Simulation summary

compound, symmetry, system, method, electronic density of states near the Fermi level (within about 0.4 eV) [states/eV per atom]
MgSr2Zn, "R3m, rhombohedral", "Mg-site Cu, substitution level 1/7", rev-vdW-DF2, 0.887